Al₃CoPtRu (space group P4mm) by BLYP → density of states within about 0.2 eV of the Fermi energy 0.321 states/eV per atom, electron spin polarization in an energy window around EF 4.59 %, largest on-site spin moment 0.317 μ_B
RuTe₅ (space group Cmmm) by vdW-DF3-opt2 (remark: doubtful) → density of states within about 0.2 eV of the Fermi energy 0.664 states/eV per atom
MgZnMo2As4 (space group P-3m1) by r2SCAN → density of states within about 0.2 eV of the Fermi energy 0.248 states/eV per atom
Mn₂Ti₇ (space group C2/m), +1.6% biaxial (001) strain at constant perpendicular cell length by vdW-DF-C09 → density of states within about 0.2 eV of the Fermi energy 1.061 states/eV per atom
Bi₅As₄Te (space group Immm), at 2 GPa by PBEsol → density of states within about 0.2 eV of the Fermi energy 0.334 states/eV per atom
FeAgP (space group P4/nmm), at 1.5 GPa by WC → density of states within about 0.2 eV of the Fermi energy 0.291 states/eV per atom
FeZrH (space group Pmma) by PBEsol → density of states within about 0.2 eV of the Fermi energy 0.466 states/eV per atom, electron spin polarization in an energy window around EF 39.72 %, largest on-site spin moment 1.177 μ_B, E_MCA (positive: easy axis, negative: easy plane) -0.014 meV/atom, E_MCA/V (easy axis positive) -0.200 MJ/m³, orbital magnetic moment μL of the most magnetic species 0.032 μ_B
SnSc₂PtO₆ (space group R3) by HSE06 → density of states within about 0.2 eV of the Fermi energy 0.488 states/eV per atom
Y4PdAu2Zn (space group R-3m), +1% uniaxial strain along [11-20] by HISS → density of states within about 0.2 eV of the Fermi energy 0.418 states/eV per atom
Nb₂CrCN₂ (space group I4/mmm) by LDA → density of states within about 0.2 eV of the Fermi energy 0.433 states/eV per atom, electron spin polarization in an energy window around EF 13.05 %, largest on-site spin moment 1.798 μ_B
Hf6CuGa2 (space group P-62m), at 8 GPa by r2SCAN → density of states within about 0.2 eV of the Fermi energy 0.773 states/eV per atom
Ni₇Co (space group Fm3̄m), -1.5% equibiaxial strain in (001) by r2SCAN → density of states within about 0.2 eV of the Fermi energy 1.036 states/eV per atom, electron spin polarization in an energy window around EF -76.81 %, largest on-site spin moment 1.900 μ_B